At the DFT (PBEsol) level, Zn₄WHf (F4̄3m) (remark: doubtful: the average over energy may be far from the value at the Fermi level itself, and can even change the other way) shows a N(E) within ~0.4 eV of E_F of 0.632 states/eV per atom.